amorphous SiO2 with 4.1 OH per nm², reaction O-H* + InMe3 → O-InMe2* + CH4 (first ligand exchange), 1.45 nm² cell
functional: transition-state theory on rev-vdW-DF2//r2SCAN+rVV10
remark: r2SCAN+rVV10 missed its lab check on barriers; one patch of a glass that a learned potential made
log10 of the number of barrier crossings per second per free site from the gas at 1 Torr and 400 °C: 4.5

Ge(100)-(2×1), with one Cl on each dimer atom, etch step (*Ge)2(*GeCl)GeCl + HF(g) → (*Ge)2(*GeCl)GeF + HCl(g) (HF replacing Cl), 1.28 nm² cell
functional: transition-state theory on HSE06-D3(BJ)//r2SCAN+rVV10
remark: r2SCAN+rVV10 missed its lab check on barriers
decadic logarithm of the barrier-crossing frequency per vacant site in s⁻¹ from the gas at 1 Torr and 25 °C: -11.5
decadic logarithm of the barrier-crossing frequency per vacant site in s⁻¹ from the gas at 1 Torr and 250 °C: -5.4
decadic logarithm of the barrier-crossing frequency per vacant site in s⁻¹ from the gas at 1 Torr and 600 °C: -2.1
base-10 logarithm of the first-order rate constant in s⁻¹ for reaction of the adsorbed reactant at 25 °C: -4.9
base-10 logarithm of the first-order rate constant in s⁻¹ for reaction of the adsorbed reactant at 250 °C: 2.6

Si(100)-(2×1), with one Cl on each dimer atom, etch step (*Si)2SiCl2 + HF(g) → (*Si)SiCl2F + *SiH (HF breaking the Si-Si back bond; once the site has reacted with 1 Cl2), 1.18 nm² cell
functional: transition-state theory on HSE06-D3(BJ)//r2SCAN+rVV10 with a CCSD(T) cluster correction
remark: r2SCAN+rVV10 missed its lab check on barriers; includes the strain of a crowded layer
decadic logarithm of the barrier-crossing frequency per vacant site in s⁻¹ from the gas at 1 Torr and 25 °C: -19.2
decadic logarithm of the barrier-crossing frequency per vacant site in s⁻¹ from the gas at 1 Torr and 250 °C: -9.9
decadic logarithm of the barrier-crossing frequency per vacant site in s⁻¹ from the gas at 1 Torr and 600 °C: -4.9
base-10 logarithm of the first-order rate constant in s⁻¹ for reaction of the adsorbed reactant at 25 °C: -12.0

clean Si(001)-2×1, with one C atom in the nearest like top site that isn't bonded to the site, reaction GeH4(g) → GeH3* + H* (dissociative adsorption) at the two atoms of one dimer (bare Si and bare Si), 2.36 nm² cell
functional: transition-state theory on r2SCAN+rVV10
remark: this method missed its lab check on barriers
log10 of the number of barrier crossings per second per free site from the gas at 1 Torr, 400 °C: 3.6
log10 of the number of barrier crossings per second per free site from the gas at 1 Torr, 600 °C: 3.5
log10 of the number of barrier crossings per second per free site from the gas at 1 Torr, 800 °C: 3.5
log10 of the number of barrier crossings per second per free site from the gas at 1 Torr, 1000 °C: 3.5
log₁₀ of the first-order rate constant for reaction from the adsorbed state, in s⁻¹, at 400 °C: 10.2
log₁₀ of the first-order rate constant for reaction from the adsorbed state, in s⁻¹, at 600 °C: 10.7

a-InGaZnO4 with 6.9 OH/nm², reaction O-Sn(iPr)(NMe2)2* + H2O → O-Sn(iPr)(NMe2)(OH)* + HNMe2 (co-reactant's ligand exchange; following O-H* + Sn(iPr)(NMe2)3 → O-Sn(iPr)(NMe2)2* + HNMe2; the grafted Sn is bonded to two O of the surface), in-plane supercell area 1.16 nm²
functional: transition-state theory on RPBE//r2SCAN+rVV10
remark: r2SCAN+rVV10 missed its lab check on barriers; one patch of a glass that a learned potential made
log10 of the number of barrier crossings per second per free site from the gas at 1 Torr, 100 °C: -1.7
log10 of the number of barrier crossings per second per free site from the gas at 1 Torr, 200 °C: -0.9
log10 of the number of barrier crossings per second per free site from the gas at 1 Torr, 300 °C: -0.3
log10 of the number of barrier crossings per second per free site from the gas at 1 Torr, 400 °C: 0.1
log₁₀ of the first-order rate constant for reaction from the adsorbed state, in s⁻¹, at 100 °C: 4.7
log₁₀ of the first-order rate constant for reaction from the adsorbed state, in s⁻¹, at 200 °C: 6.5

clean Si0.75Ge0.25(001)-2×1, strained to the lattice of Si (−1.0%), reaction PH3(g) → PH2* + H* (dissociative adsorption) at the two atoms of one dimer (bare Ge and bare Ge), 2.36 nm² cell
functional: transition-state theory on RPBE//r2SCAN+rVV10
remark: r2SCAN+rVV10 missed its lab check on barriers; one random arrangement of the alloy
log10 of the number of barrier crossings per second per free site from the gas at 1 Torr, 400 °C: -1.4
log10 of the number of barrier crossings per second per free site from the gas at 1 Torr, 600 °C: -0.5
log10 of the number of barrier crossings per second per free site from the gas at 1 Torr, 800 °C: 0.1
log10 of the number of barrier crossings per second per free site from the gas at 1 Torr, 1000 °C: 0.6

a-HfO2 surface, F surface density 6.7 nm⁻², ligand transfer F* + HCOOH → HCOO* + HF, which hands HCOO to a top Hf atom (originally bonded to 5 F and 1 O), 1.19 nm² slab cell
functional: transition-state theory on ωB97M-V//r2SCAN+rVV10
remark: r2SCAN+rVV10 missed its lab check on barriers; a lower path may exist; one patch of a glass that a learned potential made; the barrier may be largely the molecule's release from another site; the products lie above the transition state; the surface is metastable, as it has a lower form
common logarithm of the reaction frequency per free site in s⁻¹ at 350 °C, gas supplied at 1 Torr: 2.8
log10 of the first-order rate constant in s⁻¹ for reaction of the adsorbed reactant at 150 °C: -0.1
log10 of the first-order rate constant in s⁻¹ for reaction of the adsorbed reactant at 250 °C: 2.4
log10 of the first-order rate constant in s⁻¹ for reaction of the adsorbed reactant at 350 °C: 4.0

Cl-terminated Si0.5Ge0.5(001)-(2×1), pseudomorphically strained to Si (−2.0%), reaction SiH4(g) + Cl* → H* + SiH3Cl(g) (exchange with a surface group; the two bonds swap partners) at a surface Si atom, in-plane supercell area 2.36 nm²
functional: transition-state theory on r2SCAN+rVV10
remark: not checked against measurements; one random arrangement of the alloy
log10 of the number of barrier crossings per second per free site from the gas at 1 Torr, 400 °C: -7.8
log10 of the number of barrier crossings per second per free site from the gas at 1 Torr, 600 °C: -5.3
log10 of the number of barrier crossings per second per free site from the gas at 1 Torr, 800 °C: -3.7
log10 of the number of barrier crossings per second per free site from the gas at 1 Torr, 1000 °C: -2.5

H-terminated Ge(001)-(2×1), reaction SiCl2(g) + H* → SiHCl2* (insertion in a surface bond) at a surface Sn atom next to Ge, in-plane supercell area 2.56 nm²
functional: transition-state theory on r2SCAN+rVV10
remark: not checked against measurements
log10 of the number of barrier crossings per second per free site from the gas at 1 Torr, 300 °C: 3.7
log10 of the number of barrier crossings per second per free site from the gas at 1 Torr, 400 °C: 3.4
log10 of the number of barrier crossings per second per free site from the gas at 1 Torr, 500 °C: 3.2
log₁₀ of the first-order rate constant for reaction from the adsorbed state, in s⁻¹, at 300 °C: 8.5
log₁₀ of the first-order rate constant for reaction from the adsorbed state, in s⁻¹, at 400 °C: 9.2
log₁₀ of the first-order rate constant for reaction from the adsorbed state, in s⁻¹, at 500 °C: 9.6

(0001) surface of β-Si3N4 covered by 6.0 NH2 and 6.0 NH per nm², reaction N-TaCl4* + NH3 → N-TaCl3(NH2)* + HCl (co-reactant's ligand exchange; following N-H* + TaCl5 → N-TaCl4* + HCl; the grafted Ta is bonded to one N of the surface; one surface proton has also moved), in-plane supercell area 1.50 nm²
functional: transition-state theory on r2SCAN+rVV10
remark: this method missed its lab check on barriers; the products lie above the transition state; the saddle may be that of another motion
log10 of the number of barrier crossings per second per free site from the gas at 1 Torr, 200 °C: -1.8
log10 of the number of barrier crossings per second per free site from the gas at 1 Torr, 300 °C: -1.2
log10 of the number of barrier crossings per second per free site from the gas at 1 Torr, 400 °C: -0.8
log₁₀ of the first-order rate constant for reaction from the adsorbed state, in s⁻¹, at 100 °C: -3.7
log₁₀ of the first-order rate constant for reaction from the adsorbed state, in s⁻¹, at 200 °C: -0.4
log₁₀ of the first-order rate constant for reaction from the adsorbed state, in s⁻¹, at 300 °C: 1.7

hydroxylated α-Al2O3(0001), with 15.3 bridging OH per nm², reaction O-HfCl3* + H2O → O-HfCl2(OH)* + HCl (co-reactant's ligand exchange; following O-H* + HfCl4 → O-HfCl3* + HCl; the grafted Hf is bonded to one O and two OH of the surface), 1.37 nm² cell
functional: transition-state theory on rev-vdW-DF2//r2SCAN+rVV10
remark: r2SCAN+rVV10 missed its lab check on barriers; the products lie above the transition state
log10 of the number of barrier crossings per second per free site from the gas at 1 Torr, 100 °C: 4.0
log10 of the number of barrier crossings per second per free site from the gas at 1 Torr, 200 °C: 3.9
log10 of the number of barrier crossings per second per free site from the gas at 1 Torr, 300 °C: 3.8
log10 of the number of barrier crossings per second per free site from the gas at 1 Torr, 400 °C: 3.8
log₁₀ of the first-order rate constant for reaction from the adsorbed state, in s⁻¹, at 100 °C: 5.5
log₁₀ of the first-order rate constant for reaction from the adsorbed state, in s⁻¹, at 200 °C: 7.1